Simulation summary

At the RPBE level, molybdenum diffusion along the Σ11 (113)[1-10] symmetric tilt grain boundary in face-centered cubic rhodium (remark: the same calculation in r2SCAN missed its lab check) shows a migration barrier of the pair of substitutional Mo and a vacancy on Rh sites (along [1-10]) of 0.97 eV and a migration barrier of the pair of substitutional Mo and a vacancy on Rh sites (along [33-2]) of 1.85 eV.